Simulation summary

interstitial O in the HfO2/Si(001) interface region, 0.7 Å into the Si from interface 1, the upper (001) face of Si against HfO2, bonded to 2 Si at charge 0, bonded to 1 Hf + 2 Si at charge -2 by TASK (remark: one site in one model; one charge is only metastable; the same calculation in HSE06 missed its lab check) -> 0/-2 CTL with respect to the VBM of Si 1.35 eV
an O vacancy near the interface of HfO2/SiO2 on Si(110), 1.9 Å into the amorphous SiO2 from interface 1, the upper (110) face of Si against SiO2, at a site bonded to 2 Si by HSE (remark: one site in one model; one charge is only metastable; the defect moves or rebonds away from this site; not converged with the cell's size; this method missed its lab check) -> +2/0 CTL with respect to the VBM of Si -0.18 eV, distance of the (+2/0) trap level below E_C of Si 1.30 eV, thermodynamic charge-state transition energy (+2/0) measured from the valence band top of amorphous SiO2 3.43 eV, E_c − E(+2/0), amorphous SiO2 4.05 eV, thermodynamic charge-state transition energy (+2/0) measured from the valence band top of amorphous HfO2 2.68 eV, E_c − E(+2/0), amorphous HfO2 2.88 eV
missing N atom near the interface of a Si2N2O film on Si(001), 1.4 Å into the amorphous Si2N2O from interface 1, at a site bonded to 3 Si by r²SCAN (remark: one site in one model; one charge is only metastable; the same calculation in HSE06 missed its lab check) -> +1/0 CTL with respect to the VBM of Si 1.35 eV
near-interfacial V_Si center in a Si4O5N2-on-Si(001) stack, 7.7 Å into the Si from interface 1, at a site bonded to 4 Si by r²SCAN (remark: one site in one model; one charge is only metastable; the same calculation in HSE06 missed its lab check) -> -1/-2 CTL with respect to the VBM of Si 0.82 eV
interstitial H atom close to the interface between SiO2 and Si(001) (model no. 2), 3.9 Å into the amorphous SiO2 from interface 1, bonded to 1 H at charge +1, bonded to 1 H at charge -1 by r²SCAN (remark: one site in one model; one charge is only metastable; its rebonding leaves an atom further out short of a bond; the defect moves or rebonds away from this site; the same calculation in HSE06 missed its lab check) -> +1/0 CTL with respect to the VBM of Si -0.03 eV
interstitial H in the Si3N4/Si(111) interface region, 0.8 Å into the amorphous Si3N4 from interface 2, bonded to 1 N at charge +1, bonded to 1 Si at charge -1 by r²SCAN (remark: one site in one model; the H stays a proton, with its electrons on the stack's own atoms; the same calculation in HSE06 missed its lab check) -> +1/0 CTL with respect to the VBM of Si 0.27 eV, 0/-1 CTL with respect to the VBM of Si 0.50 eV
interstitial H near the interfaces of the ZrO2/SiO2/Si(001) structure, 2.4 Å into the amorphous ZrO2 from interface 2, the first interface of SiO2 with ZrO2, bonded to 1 O at charge +1, bonded to 2 Zr at charge -1 by HISS (remark: one site in one model; not converged with the cell's size; the same calculation in HSE06 missed its lab check) -> +1/-1 CTL with respect to the VBM of Si 0.89 eV
substitutional Sb at the Si dangling-bond position (2 Si + 1 O back bonds) near Al2O3/Si(001), 0.6 Å into the Si from interface 2, the lower (001) face of Si against Al2O3 by TASK (remark: one site in one model; one charge is only metastable; the same calculation in HSE06 missed its lab check) -> 0/-1 CTL with respect to the VBM of Si -0.28 eV